DFT results

AlPt3 in I4/mcm, #140, Ge_Al defect, 1 out of 8
functional: DFT-PBE
density of states within about 0.4 eV of the Fermi energy: 0.504 states/eV per atom

Se4Ti5 in I4/m, #87, neutral C_i defect, 27-atom supercell
functional: r2SCAN+rVV10
density of states within about 0.4 eV of the Fermi energy: 0.631 states/eV per atom

CNNbTa in Pm, #6, Bi_Nb defect (site 3 of 3), 1 out of 6
functional: DFT-PBE
density of states within about 0.4 eV of the Fermi energy: 0.343 states/eV per atom

vanadium carbide (VC) in Immm, #71
functional: WC
density of states within about 0.4 eV of the Fermi energy: 0.543 states/eV per atom

N5Nb5TaZr2 in Pmm2, #25
functional: r2SCAN+SOC
density of states within about 0.4 eV of the Fermi energy: 0.548 states/eV per atom

Ru2Si2Y in I4/mmm, #139, neutral v_Si defect, 25-atom supercell
functional: rev-vdW-DF2
density of states within about 0.4 eV of the Fermi energy: 0.659 states/eV per atom

TaNb4N5 in Amm2, F substituting for N (site 3 of 5), 10% F
functional: DFT-PBEsol
density of states within about 0.4 eV of the Fermi energy: 0.187 states/eV per atom

BiO2Y2 in I4/mmm, #139
functional: r2SCAN+SOC
density of states within about 0.4 eV of the Fermi energy: 0.128 states/eV per atom

PTaC2, Sb substituting for P (4-fold site) in a sheet, 1 in 8
functional: optB88-vdW
density of states within about 0.4 eV of the Fermi energy: 0.276 states/eV per atom

C3Ge2Si5 in Cm, #8, P_Si defect (site 5 of 5), 1 out of 15
functional: DFT (r2SCAN)
density of states within about 0.4 eV of the Fermi energy: 0.120 states/eV per atom

MoNb2ReS8 in Pmm2, #25, neutral Mo_Nb defect (site 1 of 2), 24-atom supercell
functional: GFN1-xTB (tight binding)
remark: doubtful: it relaxed to a cell whose proportions differ from the given one's by over 8%
density of states within about 0.4 eV of the Fermi energy: 0.244 states/eV per atom

BiS4Ta in P-6m2, #187, Ge_Bi defect, 1 out of 4
functional: optB88-vdW
density of states within about 0.4 eV of the Fermi energy: 0.596 states/eV per atom

C5GeSn6 in P3m1, #156, B_C defect (site 5 of 5), 1 out of 15
functional: r2SCAN+rVV10
density of states within about 0.4 eV of the Fermi energy: 0.050 states/eV per atom

MnP2Ti in P-3m1, #164
functional: BLYP
density of states within about 0.4 eV of the Fermi energy: 0.765 states/eV per atom
spin polarization ratio near the Fermi energy: -13.59 %
largest on-site spin moment: 2.252 μB

Ge2Si2TaW in Cm, #8
functional: DFT (LDA)
density of states within about 0.4 eV of the Fermi energy: 0.264 states/eV per atom

AgCu5Sn2 in Amm2, Au substituting for Cu (site 1 of 3), 20% Au
functional: DFT-PBEsol
density of states within about 0.4 eV of the Fermi energy: 0.270 states/eV per atom

Al7Co in P-6m2, #187
functional: DFT (r2SCAN)
density of states within about 0.4 eV of the Fermi energy: 0.415 states/eV per atom
spin polarization ratio near the Fermi energy: -12.28 %
largest on-site spin moment: 0.951 μB

AsGa3P2 in P4mm, #99
functional: DFT-PBE
density of states within about 0.4 eV of the Fermi energy: 0.359 states/eV per atom

Mg3Ag5 in C222
functional: DFT (LDA)
density of states within about 0.4 eV of the Fermi energy: 0.279 states/eV per atom

MoN2Ta in P-3m1, #164, W_Mo defect, 1 out of 9
functional: DFT-PBEsol
density of states within about 0.4 eV of the Fermi energy: 0.360 states/eV per atom

As8MoNb2Ta in Cm, #8, Al_As defect (next to 3 Nb and 2 Ta), 4.17% Al substitution
functional: DFT-PBE
density of states within about 0.4 eV of the Fermi energy: 0.290 states/eV per atom

CdPbSe2 in P4/mmm, #123
functional: DFT (LDA)
density of states within about 0.4 eV of the Fermi energy: 0.171 states/eV per atom

As2Cd2Eu in P-3m1, #164, Y_Eu defect, 1 out of 6
functional: DFT-PBEsol
density of states within about 0.4 eV of the Fermi energy: 0.572 states/eV per atom
spin polarization ratio near the Fermi energy: 62.56 %
total spin moment per cell: 35.45 μB
largest on-site spin moment: 6.788 μB

MoRh in R-3m, under -1% of biaxial strain in the (0001) plane ({111} on the underlying cubic axes)
functional: DFT (r2SCAN)
density of states within about 0.4 eV of the Fermi energy: 0.904 states/eV per atom